Calculated properties

Calculations on MgHfZr2N4 (magnesium hafnium zirconium nitride) (P2/m) with DFT (r2SCAN) yield a reflection dip wavelength λ_dip of 460 nm and a reflectivity at the dip of 6 %.

Calculations on Y2RhTe (R3m) with r2SCAN+rVV10 yield an average QTAIM atomic volume of Y of 16.4 Å^3, an average QTAIM atomic volume of Rh of 32.5 Å^3 and an average QTAIM atomic volume of Te of 39.6 Å^3.

Calculations on intermetallic ScZrPdZn (P4mm) with DFT (r2SCAN) yield an orbital-resolved DOS at EF for Sc 3d (eV⁻¹ per Sc atom) of 0.69, an orbital-resolved DOS at EF for Zr 4d (eV⁻¹ per Zr atom) of 1.07, an orbital-resolved DOS at EF for Pd 4d (eV⁻¹ per Pd atom) of 0.18 and an orbital-resolved DOS at EF for Zn 3d (eV⁻¹ per Zn atom) of 0.009.

Calculations on intermetallic Mg3Rh4Ga (R-3m) with DFT (r2SCAN) yield a Rh 4d electron count per atom (filled states) of 8.7, an occupied Rh 4d band center relative to the Fermi level of -1.95 eV, a Ga 4s electron count per atom (filled states) of 1.2, an occupied Ga 4s band center relative to the Fermi level of -6.89 eV, a Ga 4p electron count per atom (filled states) of 2.4 and an occupied Ga 4p band center relative to the Fermi level of -3.39 eV.

Calculations on intermetallic NiCu5Au4 (P4/mmm) with DFT (r2SCAN) yield a ΔHf of -0.01 eV/atom.

Calculations on KHgCoCl5 (potassium mercury cobalt chloride) (C2/c) with r2SCAN+U+rVV10 yield a largest sphere-integrated spin magnetisation of 2.58 μB.

With DFT (r2SCAN), we obtain for Ca2AlNbO6 (calcium aluminum niobium oxide) (P2_1/c) an energy above the convex hull of 0.0 meV/atom, a cohesive energy per atom of 6.41 eV/atom and a ρ of 4.44 g/cm3.

Calculations on KBiF6 (Ia-3) with DFT (r2SCAN) yield an average QTAIM atomic volume of K of 20.8 Å^3, an average QTAIM atomic volume of Bi of 11.6 Å^3 and an average QTAIM atomic volume of F of 17.1 Å^3.

Calculations on Ta2IrB2 (tantalum iridium boride) (Immm) with DFT (r2SCAN) yield a density of states at the Fermi level of 0.42 per eV per atom.

With DFT (r2SCAN), we obtain for intermetallic BaPdPtGa3 (Cmcm) a Ga 4s electron count per atom (filled states) of 1.3, an occupied Ga 4s band center relative to the Fermi level of -6.42 eV, a Ga 4p electron count per atom (filled states) of 2.2 and an occupied Ga 4p band center relative to the Fermi level of -2.84 eV.

Calculations on Mg2Sc3TiS8 (magnesium scandium titanium sulfide) (R-3m) with DFT (r2SCAN) yield a ΔHf of -1.94 eV/atom.

Calculations on NiCuSbSe3 (P2_12_12_1) with DFT (r2SCAN) yield a main component Vzz of the EFG tensor at Cu of 2.34 ×10²¹ V/m², a ηQ(Cu) of 0.26, an abs(CQ) for Cu of 12.4 MHz, a highest Cu NQR frequency of 6.28 MHz, a main component Vzz of the EFG tensor at Ni of -8.47 ×10²¹ V/m² and a ηQ(Ni) of 0.23.

With r2SCAN+rVV10, we obtain for BaKPS4 (Pnma) an elastic tensor component C11 of 23.0 GPa, an elastic tensor component C12 of 6.1 GPa, an elastic tensor component C13 of 22.5 GPa, an elastic tensor component C22 of 58.2 GPa, an elastic tensor component C23 of 13.4 GPa and an elastic tensor component C33 of 38.0 GPa.

Calculations on MnCu2Al3 (P4/mmm) with DFT (r2SCAN) yield an unscreened Drude plasma energy of 5.55 eV, a minimum principal-axis bare plasma energy ħω_p,min of 5.29 eV, a lowest plasmon energy of 17.28 eV, a −Re(ε)/Im(ε) at a wavelength of 633 nm of 0.19, a solar absorptance αs (opaque) of 35 % and a VLT (10 nm film) of 17 %.

With DFT (r2SCAN), we obtain for MgScHf2N4 (magnesium scandium hafnium nitride) (Imma) an imaginary part of the dielectric constant due to interband transitions at 0.5 eV of 1.5, an imaginary part of the dielectric constant due to interband transitions at 0.75 eV of 0.43, an imaginary part of the dielectric constant due to interband transitions at 1 eV of 0.24, an imaginary part of the dielectric constant due to interband transitions at 1.25 eV of 0.49, an imaginary part of the dielectric constant due to interband transitions at 1.5 eV of 1.1 and an imaginary part of the dielectric constant due to interband transitions at 2 eV of 0.32.

With r2SCAN+rVV10, we obtain for Ba3InN (barium indium nitride) (C2/m) an orbital-resolved DOS at EF for Ba 5d (eV⁻¹ per Ba atom) of 0.24, an orbital-resolved DOS at EF for In 5s (eV⁻¹ per In atom) of 0.015, an orbital-resolved DOS at EF for In 5p (eV⁻¹ per In atom) of 1.01 and an orbital-resolved DOS at EF for N 2p (eV⁻¹ per N atom) of 0.086.

Calculations on intermetallic Sc8PdIn3 (P6_3mc) with DFT (r2SCAN) yield an average QTAIM atomic volume of Sc of 14.0 Å^3, an average QTAIM atomic volume of Pd of 37.8 Å^3 and an average QTAIM atomic volume of In of 40.1 Å^3.

Calculations on Lu2Ni12P7 (lutetium nickel phosphide) (P-6) with DFT (r2SCAN) yield an imaginary part of the dielectric constant due to interband transitions at 0.5 eV of 92, an imaginary part of the dielectric constant due to interband transitions at 0.75 eV of 47, an imaginary part of the dielectric constant due to interband transitions at 1 eV of 40, an imaginary part of the dielectric constant due to interband transitions at 1.25 eV of 28, an imaginary part of the dielectric constant due to interband transitions at 1.5 eV of 20 and an imaginary part of the dielectric constant due to interband transitions at 2 eV of 14.

Calculations on NaU3O8 (sodium uranium oxide) (P-62m) with r2SCAN+U shifted to the HSE06 gap yield a RI (long-wavelength limit) of 2.16, a clamped-ion dielectric permittivity ε(∞) of 4.66, an index of refraction n for 589 nm light of 2.23, a long-wavelength birefringence of 0.034, a birefringence value (Δn) at λ = 589 nm of 0.022 and an Abbe value of 21.

Calculations on La2Rh2Si (lanthanum rhodium silicide) (C2/c) with DFT (r2SCAN) yield a La 5d electron count per atom (filled states) of 2.1, an occupied La 5d band center relative to the Fermi level of -2.45 eV, a La 4f electron count per atom (filled states) of 0.2, an occupied La 4f band center relative to the Fermi level of -1.99 eV, a Rh 4d electron count per atom (filled states) of 8.3 and an occupied Rh 4d band center relative to the Fermi level of -2.68 eV.

With r2SCAN+rVV10, we obtain for ScSb3Te6 (R-3m) a conduction-band effective mass parallel to the ab plane of 0.40 m_0 and an electron effective mass me* along the c direction of 5.8 m_0.

Calculations on FrSrAsO4 (P21/m) with DFT (r2SCAN) yield an electron mass 13° off the [101] direction of 0.40 m_0 and a me* perpendicular to that axis of 0.42 m_0.

With DFT (r2SCAN), we obtain for V3MoGa2C2 (vanadium molybdenum gallium carbide) (P3m1) an imaginary part of the dielectric constant due to interband transitions at 3 eV of 18 and an imaginary part of the dielectric constant due to interband transitions at 5 eV of 14.

Calculations on RuMo2S4 (ruthenium molybdenum sulfide) (P-1) with DFT (r2SCAN) yield an effective mass of holes in a direction inclined at 11° to [01−1] of 0.55 m_0, an effective mass of holes in a direction inclined at 11° to [1−1−1] of 0.99 m_0 and an effective mass of holes in a direction inclined at 21° to [111] of 3.3 m_0.